DFT results

barium aluminum tantalate (Ba2AlTaO6) (Fm-3m, no. 225) by derived from G0W0 with the Bethe-Salpeter equation (from r²SCAN) → theoretical mismatch between the optical gap and 5.2 eV 0.35 eV
Br3KMg (R3m, no. 160) by derived from G0W0 with the Bethe-Salpeter equation (from r²SCAN) → theoretical mismatch between the optical gap and 5.2 eV 0.18 eV